Simulation summary

Within DFT (PBEsol), gray antimony (Sb) (-1% equibiaxial strain in (0001)) is found to have a calculated band gap of 0.00 eV. Experiment gives unstrained Sb (amorphous) a band gap of 0.1 eV.
YAg2Sn [Fm-3m] was studied in LAK, where its calculated band gap equals 0.00 eV.
rutile tin dioxide [P4_2/mnm] (-1.6% equibiaxial strain in (001)) was studied in HSE06@PBE, where its calculated band gap equals 2.87 eV. Measurements on unstrained SnO2 (rutile, P42/mnm) find a band gap of 3.5 eV.
CdHgSe2 [P-4m2] was studied in DFT (PBEsol), where its calculated band gap equals 0.00 eV.
Sn2GeSi [P-4m2] was studied in B3PW91, where its calculated band gap equals 1.00 eV.
Within DFT (PBE), InCu2Sb [P-6m2] is found to have a calculated band gap of 0.00 eV.
D022 TaNi3 was studied in DFT-LDA, where its calculated band gap equals 0.00 eV.
RbN3 [R-3m] was studied in HSE06@PBE, where its calculated band gap equals 5.11 eV.